Calculated properties

compound; case; method; remark; average Zn bond length [Å]; length of the shortest bond to any zinc atom [Å]; effective coordination number of Zn; largest deviation of Zn from its ideal lattice site [Å]; largest deviation of O from its ideal lattice site [Å]
perovskite SrZrO3 with 1 Zn for Zr and 2 La for Sr in 8 formula units; lowest arrangement found, stress-free, space group P1; r²SCAN+rVV10; not checked against measurements; 2.122; 2.087; 6; 0.04; 0.58